{"formula": "ordered Hf0.5Zr0.5O2", "sg": "Cmmm", "case": "Rh_Zr defect", "xc": "r2SCAN meta-GGA", "d_min(Rh–O), q = -2 [angstrom]": 2.12, "Rh off-site displacement, q = -2 [angstrom]": 0.00, "d_min(Rh–O), q = -3 [angstrom]": 2.21, "Rh off-site displacement, q = -3 [angstrom]": 0.00, "d_min(Rh–O), q = -5 [angstrom]": 2.00, "Rh off-site displacement, q = -5 [angstrom]": 1.31}
{"formula": "NbC", "sg": "Fm-3m", "case": "Ni migration by the vacancy mechanism, on Nb's site, paired with a vacancy of Nb", "xc": "optB86b-vdW on r2SCAN geometries", "Ni magnetic moment in the lowest-energy configuration [μB]": 0}